DFT results

rev-vdW-DF2 gives the reaction MoO2Br2* → MoO2Br* + Br* on Si-terminated tetragonal MoSi2(112) precovered with 6.5 CH3 per nm² (1.24 nm² cell) (remark: this method missed its lab check on clean surfaces' barriers; the surface itself rearranges; the layer rearranges into a higher form than its reference, and a lower one may exist; it may split as it lands; the layer has a lower arrangement that the search missed; the saddle has no imaginary mode on a rigid slab; may include a further rebuilding of the surface) an activation energy from the adsorbed reactant of 0.44 eV. r²SCAN ΔSCF on r²SCAN+rVV10 geometries predicts that an N atom (bonded to 2 C and Si; one of 2 alike) of intact adsorbed SiH(NMe2)3 on bare GaAs(110) (coverage 0.74 per nm²) (remark: its lab check passed, but had no case like this) has a binding energy E_b of the nitrogen 1s level with respect to the vacuum level of the surface without adsorbates (calibrated to one measured line) of 403.99 eV. HSE06 on r²SCAN geometries predicts that an O atom (bonded to 2 Ga and 1 Zn; 2.58 Å from the defect) at an O vacancy holding one H (charge +1; as H on metal; the missing O was bonded to 3 Ga; nearest metals Ga at 1.6 Å, Ga at 1.9 Å, Ga at 2.3 Å, Ga at 3.2 Å and Ga at 3.6 Å) in a-Ga-Zn-O (cation ratio Ga:Zn = 5:1) (remark: such values missed their lab check; a learned potential made the glass; includes a lasting rearrangement of the glass) has a C_Q(¹⁷O) of -3.61 MHz. r²SCAN gives an O atom (bonded to 4 Zn; 3.61 Å from the defect) at interstitial H (charge -1; as H on metal; nearest metals Zn at 1.7 Å, Zn at 2.0 Å, In at 2.0 Å, In at 2.8 Å and Zn at 3.3 Å) in a-In-Zn-O (cation ratio In:Zn = 1:2) (remark: such values missed their lab check; a learned potential made the glass; it may ionize in a larger cell; usually not the lowest form at this charge) a C_Q(¹⁷O) of 2.89 MHz and an EFG asymmetry parameter η of 0.86.